Calculated properties

Crystal & System & Functional & Remark & PE gain (t = 5.45 fs) [eV] & PE gain (t = 11.47 fs) [eV] & PE gain (t = 17.28 fs) [eV] & PE gain (t = 25.46 fs) [eV] & PE gain (t = 34.97 fs) [eV] & PE gain (t = 43.86 fs) [eV] \\
\hline
reconstructed variant of F-bearing amorphous HfO₂ & recoil ejection of F from the surface, 10.02 eV primary knock-on atom F, 1.66 Å deeper than the outermost atom, 2 F–Hf bonds to the slab, directed along the normal toward vacuum, 1.19 nm² cell, 0 K, one simulation & r2SCAN molecular dynamics & a learned potential made the glass & 1.20 & 3.32 & 4.76 & 5.71 & 6.39 & 6.80 \\